NH3 adsorbed on the Ru(0001) surface at an ethylbenzene precoverage of 1.3 nm⁻², 1.59 nm² cell, PhEt: ethylbenzene / rev-vdW-DF2 (remark: this method missed its lab check on clean surfaces; the clean surface's cell may differ in width) / change in adsorption energy from the clean surface (positive if weaker): 0.20 eV
atomic O adsorbed on Mo(110) precovered with 6.8 O per nm², 1.75 nm² cell / RPBE//rev-vdW-DF2 (remark: the same calculation in rev-vdW-DF2 missed its lab check on clean surfaces; the clean surface's cell may differ in width) / change in adsorption energy from the clean surface (positive if weaker): 0.43 eV
HCOOH adsorbed on Rh(111) precovered with 3.0 CH2CHCH2 per nm², 1.01 nm² cell / optB88-vdW//rev-vdW-DF2 (remark: the same calculation in rev-vdW-DF2 missed its lab check on clean surfaces; an adsorbed state may be short-lived) / change in adsorption energy from the clean surface (positive if weaker): 0.18 eV